Formula & Method & Shortest distance across [Å] & Interface dipole [eV] \\
\hline
Fm-3m Al(111) on F-43m ErNiSb(110), fit 2 & r²SCAN+rVV10 & 2.30 & 0.487 \\
Fm-3m Ag(100) on P4/nmm CaHI(001), fit 2 & r²SCAN+rVV10 & 3.07 & 0.761 \\
film of HoTl(111) (Pm$\bar{3}$m) on zirconia(110) (P2$_{1}$/c) & r²SCAN+rVV10 & 2.17 & 0.576 \\
film of cadmium selenide (100) (F$\bar{4}$3m) on silicon(100) (Fd$\bar{3}$m) & r²SCAN+rVV10 & 2.27 & 0.513 \\